DFT results

Within r2SCAN+rVV10 with HSE06 band edges, I-42d CuAlS2(101) on R-3m B6As(01-12) is found to have a valence band step from B$_6$As to CuAlS$_2$ of 0.355 eV and a conduction band step from B$_6$As to CuAlS$_2$ of 0.0989 eV.
the RbDyO$_2$(0001)/Ge$_4$As$_2$Te$_7$(0001) interface was studied in r2SCAN+rVV10, where its work of separation W$_{sep}$ equals 0.317 J m⁻², its shortest interatomic distance across the interface equals 3.75 Å and its interface dipole potential equals -2.56 eV.